Computed values

At the r2SCAN level, a defect pair of interstitial fluorine and interstitial oxygen in Si (charge -1, Cs symmetry, local vibrational mode: the highest of 2, an asymmetric Si-O-Si stretch) shows a harmonic ¹⁶O → ¹⁸O isotope shift for the defect O atom of -43.2 cm-1.